Simulation summary

harmonic transition-state theory on r2SCAN+rVV10//rev-vdW-DF2 predicts that CH₃OH* to CH₃* + OH* conversion on an acac-precovered Ru(0001) surface (2.5 acac per nm²) (1.59 nm² cell, acac: acetylacetonate) (remark: the same calculation in rev-vdW-DF2 missed its lab check on clean surfaces' barriers; the barrier may be too high, as the path starts above the reactants' lowest state; the barrier may be too low, as DFT didn't follow the whole path) has a log10 k_fwd (s⁻¹) at 200 °C of -1.6, a log10 k_fwd (s⁻¹) at 300 °C of 1.2, a log10 k_fwd (s⁻¹) at 400 °C of 3.1, a log10 of the reverse rate constant in s⁻¹ at 300 °C, per site at unit coverages of -10.8 and a base-10 logarithm of the reaction probability per incident gas molecule at 300 °C, if not blocked by the layer of -7.5. harmonic transition-state theory on optB88-vdW//rev-vdW-DF2 predicts that the reaction Al(N(CH3)2)Cl2* → Al(N(CH3)2)Cl* + Cl* on Al/Cu-terminated θ-CuAl2(101) (remark: the same calculation in rev-vdW-DF2 missed its lab check on barriers) has a log10 k_fwd (s⁻¹) at 200 °C of 7.7, a log10 k_fwd (s⁻¹) at 300 °C of 8.6, a log10 k_fwd (s⁻¹) at 400 °C of 9.2, a log10 of the reverse rate constant in s⁻¹ at 300 °C, per site at unit coverages of 10.6 and a log₁₀ of the surface reaction probability per collision from the gas phase at 300 °C of 0.0. harmonic transition-state theory on rev-vdW-DF2 gives the surface reaction CH₃C(CH)O_ads → CH₃CCH_ads + O_ads on single-crystal Ir(100) (remark: this method missed its lab check on barriers) a log10 k_fwd (s⁻¹) at 200 °C of 3.8, a log10 k_fwd (s⁻¹) at 300 °C of 5.5, a log10 k_fwd (s⁻¹) at 400 °C of 6.6 and a log10 of the reverse rate constant in s⁻¹ at 300 °C, per site at unit coverages of 1.6. harmonic transition-state theory on r2SCAN+rVV10//rev-vdW-DF2 predicts that the reaction Mo(C6H6)(CO)3* → Mo(cyclo[CCHCHCHCHCH])(CO)3* + H* on Mo(110) precovered with 9.1 NH per nm² (1.75 nm² cell) (remark: the same calculation in rev-vdW-DF2 missed its lab check on clean surfaces' barriers; the layer rearranges into a lower form than its reference; the barrier may be too high, as the path starts above the reactants' lowest state; counts from the reactant's rearranged layer; the top may be too high, as its layer is in a higher form than the reactant's; may be too fast, as any rise to the separated fragments isn't counted) has a log10 k_fwd (s⁻¹) at 200 °C of -2.8, a log10 k_fwd (s⁻¹) at 300 °C of 0.1 and a log10 k_fwd (s⁻¹) at 400 °C of 2.2. harmonic transition-state theory on rev-vdW-DF2 predicts that the surface reaction Rh(CH₂CHCH₂)(CO)₂(ads) + O(ads) → Rh(CO)₂(ads) + CH₂CHCH₂O(ads) on Rh(111) bearing 7.9 preadsorbed O per nm² (1.01 nm² of surface per periodic cell) (remark: this method missed its lab check on clean surfaces' barriers; the layer rearranges into a higher form than its reference, and a lower one may exist; the barrier may be too high, as the path starts above the reactants' lowest state; the search may have missed a lower arrangement of the layer; the barrier may be too low, as DFT didn't follow the whole path; DFT didn't follow the whole path; may be too fast, as any rise to the separated fragments isn't counted) has a lg(k_f/s⁻¹) at 200 °C, site-normalised, unit coverages of -9.9, a lg(k_f/s⁻¹) at 300 °C, site-normalised, unit coverages of -5.7 and a lg(k_f/s⁻¹) at 400 °C, site-normalised, unit coverages of -2.6.